- normal spinel magnesium orthostannate: r2SCAN total magnetic moment per atom 0.00 μB per atom
- Li3Ga3Te2S4 (I-42d): r2SCAN total magnetic moment per atom 0.00 μB per atom
- Ti9C4 (P31m): r2SCAN (remark: the magnetic order is undecided) total magnetic moment per atom 0.00 μB per atom
- Zn2GaTaN4 (I-42m): r2SCAN total magnetic moment per atom 0.00 μB per atom
- Pt3Ge2 (Cmcm): r2SCAN total magnetic moment per atom 0.00 μB per atom
- Er2RuIr (P4/mmm): r2SCAN (remark: 4f moments left out) total magnetic moment per atom 0.00 μB per atom
- B2 TiRe: r2SCAN total magnetic moment per atom 0.00 μB per atom
- RuC3O3Br2 (C2/m): r2SCAN+rVV10 total magnetic moment per atom 0.00 μB per atom
- MnFe5Rh2 (Pn-3m): r2SCAN total magnetic moment per atom 2.50 μB per atom
- PbGe7O16 (Cmmm): r2SCAN total magnetic moment per atom 0.00 μB per atom
- HfTa4N3 (R-3m): r2SCAN total magnetic moment per atom 0.00 μB per atom
- Al31SiO48 (R3): r2SCAN total magnetic moment per atom 0.00 μB per atom
- TaTe (P-6m2): r2SCAN+rVV10 total magnetic moment per atom 0.00 μB per atom
- Hf3Nb2Al3N (P6_3/mcm): r2SCAN total magnetic moment per atom 0.00 μB per atom
- Hf6CoGe2 (P-62m): r2SCAN total magnetic moment per atom 0.00 μB per atom
- rhombohedral molybdenum diboride: r2SCAN total magnetic moment per atom 0.00 μB per atom
- Ta3C2 (R-3m): r2SCAN total magnetic moment per atom 0.00 μB per atom
- Hf2V2C3 (R-3m): r2SCAN total magnetic moment per atom 0.00 μB per atom
- Ca2MgP2 (Cmc2_1): r2SCAN total magnetic moment per atom 0.00 μB per atom
- Zr2Ta2GeB6 (P-6m2): r2SCAN total magnetic moment per atom 0.00 μB per atom
- theta-tantalum(III) nitride: r2SCAN total magnetic moment per atom 0.00 μB per atom
- ZrOsB (I4_1/amd): r2SCAN total magnetic moment per atom 0.00 μB per atom
- BaCd2P2 (P-3m1): r2SCAN+rVV10 total magnetic moment per atom 0.00 μB per atom
- pyrite-type SiN2: r2SCAN total magnetic moment per atom 0.00 μB per atom
- Ho2PtAl3 (R-3m): r2SCAN (remark: 4f moments left out) total magnetic moment per atom 0.00 μB per atom
- NaCuS (P6_3/mmc): r2SCAN total magnetic moment per atom 0.00 μB per atom
- Ta3V2Cr4 (Imma): PBEsol total magnetic moment per atom 0.00 μB per atom
- NaCl-type hafnium(IV) carbide: r2SCAN+rVV10 total magnetic moment per atom 0.00 μB per atom
- Hf6ZnAl (Fm-3m): r2SCAN total magnetic moment per atom 0.00 μB per atom
- Y3Ga2Te2 (P-6m2): r2SCAN+rVV10 (remark: the magnetic order is undecided) total magnetic moment per atom 0.00 μB per atom
- Gd4Cu2O (I4/mmm): r2SCAN (remark: the magnetic order is undecided) total magnetic moment per atom 0.00 μB per atom
- Ta5B6 (Cmmm): r2SCAN total magnetic moment per atom 0.00 μB per atom